DFT results

Q: What does HSE06 give for a Si dangling bond (backed by two Si and one Ge, a centre of the Pb family) near the interface of SiO2 on Si0.75Ge0.25(001) strained to Si (0.9 Å into the Si0.75Ge0.25 from interface 1, total charge 0, reaction: Si-H + H2S → Si-SH + H2) (remark: one path at one site in one model; the reactants have a lower arrangement; the products have a lower arrangement; not checked against measurements)?
A: The energy change of the reaction (products minus reactants) is 0.07 eV.